Computed values

According to PET-OMat-S (machine-learned potential), In3Ga4PAs6 (space group Cm) has a Debye temperature (elastic) of 280.4 K. According to HSE06, TiV2C (space group Cmcm) has a Debye temperature (elastic) of 676.3 K. According to PBEsol, Ta3Al2Si4 (space group C2) has a Debye temperature (elastic) of 512.1 K. At the PBEsol level, HgBe3S2Se2 (space group Cmm2) shows a Debye temperature (elastic) of 336.8 K.